First-principles data

r²SCAN run on amorphous cobalt-iron-zirconium-boron (55 at.% Co, 21 at.% Fe, 14 at.% Zr and 10 at.% B) (remark: a learned potential made the glass) finished: specific heat capacity in the harmonic approximation at 500 K = 0.413 J/g·K, specific heat capacity in the harmonic approximation at 600 K = 0.418 J/g·K